Simulation summary

r²SCAN predicts that the F-43m ZnTe host with arsenic incorporated at 1.56% of the tellurium lattice positions (2.8×10²⁰ cm⁻³) (periodic neutral dopants, pristine r2SCAN+rVV10 cell) (remark: not checked against measurements) has a change from spin-orbit coupling in the Fermi level's depth in the band (undoped host with as many holes in rigid bands) of 0.095 eV.

r²SCAN predicts that the P-4m2 phase of GaAlAs2 with silicon substituted for 6.25% of its aluminum atoms (6.8×10²⁰ dopants per cm³) (ordered alloy, periodically repeated neutral dopants, lattice constants fixed at the undoped r2SCAN values) (remark: not checked against measurements) has a change from spin-orbit coupling in the Fermi level's depth in the band (undoped host with as many electrons in rigid bands) of -0.001 eV.

r²SCAN gives the F-43m ZnTe host with lithium incorporated at 1.56% of the zinc lattice positions (2.8×10²⁰ cm⁻³) (periodic neutral dopants, pristine r2SCAN+rVV10 cell) (remark: not checked against measurements) a change from spin-orbit coupling in the Fermi level's depth in the band (undoped host with as many holes in rigid bands) of 0.095 eV.

r²SCAN gives H_O-doped rutile-type GeO2 (P42/mnm) at 1.04% O-site occupancy (7.5×10^20 cm^-3) (neutral dopants on a regular lattice, r2SCAN cell of the dopant-free crystal) (remark: not checked against measurements) a change from spin-orbit coupling in the Fermi level's depth in the band (undoped host with as many electrons in rigid bands) of 0.000 eV.